V_O with added F near the a-Al2O3/a-SiO2 interface (2.1 Å into the amorphous Al2O3 from interface 1) was studied in TASK (remark: one site in one model; a metastable level in HSE06; the same calculation in HSE06 missed its lab check), where its E_t − E_v (+1/0), a-Al2O3 equals 4.71 eV.